Computed values

BeHgCdO$_{3}$ (space group Imm2, no. 44) was studied in PBEsol, where its energy of formation equals -1.2 eV/atom.

Within r2SCAN, Mg$_{3}$BN$_{3}$ (magnesium boron nitride) (space group P4/mmm, no. 123) (at p = 5 GPa) (remark: without LO-TO splitting) is found to have a top optical phonon of 1805 cm-1.